Computed values

| crystal | system | functional | remark | 0 K thermochemical limit for the reaction [eV] |
|---|---|---|---|---|
| the gas-phase dissociative ionization e⁻ + SiMe(NC4H8) → Si(NC4H8)⁺ + CH3 + 2 e⁻ | ligand: pyrrolidino | CCSD(T)//ωB97X-D3(BJ) | not checked against measurements | 9.34 |